Simulation summary

PBE run on ThAgRbTe₃ in Cmcm, No. 63 finished: ρ_calc = 6.05 g cm⁻³, E_hull (compound itself excluded from the hull) = -56 meV per atom, atomisation energy per atom = 3.83 eV per atom
r2SCAN+rVV10 with independent particles and G0W0's gap run on InLiP₂Se₆ in P3̄1c, No. 163, gap: G0W0, wavelength: 475, thickness: 500 finished: polarization anisotropy of the absorption onset = 0.33 eV, optical absorption coefficient α at 475 nm = 0.16 per μm, maximum theoretical power conversion efficiency (PCE) of a solar absorber layer 500 nm thick = 5.8 %, ε∞ (IPA) = 6.96